Computed values

Cs2SrMnBr6 [P-3m1, No. 164], (10-10) face, film thickness 6.7 Å by r²SCAN+rVV10 -> IP 5.37 eV
ZnTe (zinc telluride) [R-3m, No. 166], sheet, 1-layer slab by HISS -> IP 5.84 eV; vs expt.: ZnTe (F-43m): ionisation energy = 5.79 eV
Sr3Ga2O6 [I4/mmm, No. 139], (101) face, film thickness 3.8 Å by PBEsol -> IP 5.23 eV
MgZn3O4 [I4/mmm, No. 139], (100) face, film thickness 10.6 Å by mBEEF -> IP 5.09 eV
MgSnN2 (magnesium tin nitride) [I-42d, No. 122], (110) face, film thickness 5.1 Å by MS1 -> IP 4.91 eV
TeSe2, sheet by PBEsol+D3 -> IP 5.75 eV
GaAl4N5 [I-4, No. 82], (100) face, film thickness 13.9 Å by HSE06 -> IP 6.48 eV
Al6PAs5 [C2, No. 5], (100) face, film thickness 12.0 Å by r²SCAN+D3(BJ) -> IP 5.69 eV